crystal, space group, system, theory, remark, substitutional energy [eV]
tetragonal BaPt2P, I4_1/amd, "Te_{P}, substitution level 1/8", PET-OMAD-S (machine-learned potential), -, 0.78
wurtzite magnesium telluride, -, "Fe_{Mg}, substitution level 1/24", DFT (r2SCAN), "doubtful: the run may have ended in a false, metastable or unconverged electronic or spin state", 2.65